Calculated properties

HSE06 on HSE06+D3(BJ) geometries run on a-Al2O3/SnO(001), Al atom (bonded to 4 O at 1.85 to 1.98 Å and 1 Sn at 2.66 Å; 0.6 Å into the amorphous Al2O3 from the interface) in a stack (remark: one small model of the interface) finished: Al IAO charge (ground state) = 1.04 e
HSE06 run on amorphous ZrO2 on amorphous Al2O3, Al atom (bonded to 6 O at 1.84 to 2.05 Å; 0.1 Å into the amorphous ZrO2 from the interface) in a stack (remark: one small model of the interface) finished: Al IAO charge (ground state) = 1.18 e
HSE06 run on amorphous Al2O3 on an amorphous In3GaZn2O8 substrate, Al atom (bonded to 4 O at 1.74 to 1.76 Å; 4.3 Å into the amorphous Al2O3 from the interface) in a stack (remark: one small model of the interface) finished: Al IAO charge (ground state) = 1.36 e
HSE06 run on amorphous Al2O3 on amorphous InGaZnO4, Al atom (bonded to 4 O at 1.75 to 1.84 Å; 2.3 Å from the defect's centre; 0.7 Å into the amorphous Al2O3 from the interface) at an O vacancy (charge 0; 0.4 Å into the amorphous Al2O3 from the interface) in a stack (remark: one small model of the interface; includes a wider rearrangement of the stack) finished: Al IAO charge (ground state) = 1.28 e
HSE06 run on amorphous Al2O3 on amorphous SiO2, Al atom (bonded to 4 O at 1.73 to 1.80 Å; 2.4 Å from the defect's centre; 0.9 Å into the amorphous Al2O3 from the interface) at interstitial H (charge +1; 0.4 Å into the amorphous Al2O3 from the interface) in a stack (remark: one small model of the interface) finished: Al IAO charge (ground state) = 1.40 e